First-principles data

[DFT-LDA] RhPd(10-10) slab [P-3m1, #164], 9.4 Å film (remark: doubtful: it includes the strain energy of another functional's geometry): surface energy σ = 2.33 J/m^2
[BLYP] RhSbO4(010) slab [P21/c, #14], 9.2 Å film (remark: doubtful: it includes the strain energy of another functional's geometry): surface energy σ = 0.93 J/m^2
[DFT-LDA] AgIn5 [P4/mmm], (110) surface, 6.9 Å film (remark: doubtful: it includes the strain energy of another functional's geometry): surface energy σ = 0.63 J/m^2
[r²SCAN] RhCu5(10-10) slab [R32, #155], 6.4 Å film: surface energy σ = 1.94 J/m^2
[r²SCAN] CuSiAsS [R3m], (11-20) surface, 7.5 Å film: surface energy σ = 0.63 J/m^2
[r²SCAN] TiTaMoAl [P4mm], (110) surface, 4.6 Å film: surface energy σ = 2.27 J/m^2
[SOGGA] ordered Hg0.8Zn0.2S(100) slab [I-4m2, #119], 8.1 Å film (remark: doubtful: it includes the strain energy of another functional's geometry): surface energy σ = 0.26 J/m^2
[GGA-PBEsol] LaInOSe2(101) slab [P4/nmm, #129], 7.8 Å film: surface energy σ = 0.50 J/m^2
[r²SCAN] Cu3Au-type PtCu3(111) slab, 4.2 Å film: surface energy σ = 1.65 J/m^2
[SevenNet-l3i5 (machine-learned potential)] AuNiBi2(10-10) slab [P-3m1, #164], 7.5 Å film: surface energy σ = 0.35 J/m^2
[MACE-MPA-0 (machine-learned potential)] Fe2Pd8Ag(100) slab [C2/m, #12], 6.6 Å film: surface energy σ = 1.75 J/m^2
[HSE] Ni2CuAl5(11-20) slab [R3m, #160], 4.2 Å film (remark: doubtful: it includes the strain energy of another functional's geometry): surface energy σ = 1.40 J/m^2